Task: estimate the LDA result for monoclinic Ag₂In₂Zr₂TeSe₅ (Pm) (remark: doubtful: it includes the strain energy of another functional's geometry).
Answer: energy of mixing from AgInZrTe3 and AgInZrSe3 in the P21/m structure 23.84 meV/atom